[HSE06] EuMnO₄Sr (I4mm, No. 107): theoretical energy gap = 0.00 eV
[HSE06] Sr2SnSe3 (Immm): theoretical energy gap = 1.82 eV
[r²SCAN+rVV10] MgCdPo2 (R3m): theoretical energy gap = 0.64 eV
[HSE06] CoS₃TaTl (P2₁/m, No. 11): theoretical energy gap = 0.14 eV
[r²SCAN+rVV10] Ac₃Na₄S₈Sb (R3̄m, No. 166): theoretical energy gap = 2.21 eV
[HSE06] HfMgNa₂Se₄ (P2/m, No. 10): theoretical energy gap = 1.71 eV
[HSE06] monoclinic zinc orthoborate: theoretical energy gap = 4.79 eV
[HSE06] Zn3MnCr8Se16 (R3m): theoretical energy gap = 1.26 eV
[HSE06] C₁₃H₁₄Cl₂N₂O₂RuS (P1̄, No. 2): theoretical energy gap = 3.31 eV
[r²SCAN] AgCl₆Li₄ (Cc, No. 9): theoretical energy gap = 0.65 eV
[HSE06] C12H14Cl2N2Sn (P21/c): theoretical energy gap = 3.58 eV
[HSE06] 2H-silver aluminum oxide: theoretical energy gap = 2.84 eV [experiment: AgAlO2 (orthorhombic β, Pna21): band gap = 2.95 eV]